Calculated properties

[rev-vdW-DF2 on r²SCAN+rVV10 geometries] low-density SiO₂ glass, one CH4 molecule, diffusion bottleneck of a single cell, in an Si10O10 ring, centered 2.07 Å from the closest atom of the guest-free glass, closest contact d(H–O) = 2.31 Å (remark: not checked against measurements; the glass is a bond-switching model): Ea for permeation (highest transition state on the easiest route through the glass vs. the free gas) = 0.84 eV, bottleneck energy of the easiest diffusion path through the glass, relative to the most stable site = 1.09 eV